[DFT (r2SCAN)] F interstitial near the amorphous HfO2/amorphous InGaZn4O7 interface, 1.9 Å into the amorphous InGaZn4O7 from interface 1, bonded to 2 Zn at charge -1 (remark: one site in one model; shallow levels aren't counted; includes a wider rearrangement of the stack; the defect moves or rebonds away from this site): equilibrium charge state over the entire bandgap of amorphous InGaZn4O7 = -1 e